H-terminated Si0.5Ge0.5(100)-(2×1) (one H per dimer atom) after adsorption of 19.6 O atoms/nm², removal of one surface atom as GeH2(g), 1.23 nm² cell
functional: HSE06//r2SCAN+rVV10
remark: not checked against measurements; a rebuilt layer, which a real surface needn't reach; an upper bound; one random arrangement of the alloy
energy cost of removal at the easiest site found, with any ligands abstracted from the surface: 2.75 eV

initially bare ZrN(100), after adsorbing 19.1 Cl per nm², removal of one surface atom as Zr(g), 0.84 nm² cell
functional: r2SCAN+rVV10
remark: not checked against measurements; a rebuilt layer, which a real surface needn't reach; an upper bound; its electronic state is in doubt; the slab may be too thin
energy cost of removal at the easiest site found, with any ligands abstracted from the surface: 11.88 eV

diamond(111), with one H on each top C atom, after replacing 9.1 H per nm² by Cl, removal of one surface atom as CCl4(g), 0.88 nm² cell
functional: r2SCAN+rVV10
remark: not checked against measurements; an upper bound; its electronic state is in doubt
energy cost of removal at the easiest site found, with any ligands abstracted from the surface: 6.58 eV

initially bare CoSi2(111), ending in a Si-Co-Si trilayer, after adsorbing 3.6 O per nm², removal of one surface atom as SiO(g), 1.10 nm² cell
functional: RPBE//r2SCAN+rVV10
remark: not checked against measurements; a rebuilt layer, which a real surface needn't reach; an upper bound
energy cost of removal at the easiest site found, with any ligands abstracted from the surface: 3.41 eV